Calculated properties

crystal  symmetry  case  functional  result
In3BN2P2  P-4m2, no. 115  +1.5% biaxial strain in the (001) plane  PET-OMAD-S (machine-learned potential)  E_strained − E_unstrained 3.376 meV/atom; avg. in-plane stress (+ = tension) 2.056 GPa
Zr3NiO  Cmcm, no. 63  +1% biaxial strain in the (001) plane  MACE-MPA-0 (machine-learned potential)  E_strained − E_unstrained 1.897 meV/atom; avg. in-plane stress (+ = tension) 1.834 GPa
CuAuSn  I4/mmm, no. 139  +1.5% biaxial strain in the (001) plane  PET-OMAD-S (machine-learned potential)  E_strained − E_unstrained 2.996 meV/atom; avg. in-plane stress (+ = tension) 1.710 GPa
HfSn3S3Se5  P3m1, no. 156  +1.5% uniaxial strain along [11-20], other dimensions held  SevenNet-0+D3(BJ) (machine-learned potential)  E_strained − E_unstrained 1.564 meV/atom; uniaxial stress (+ tensile, − compressive) 1.371 GPa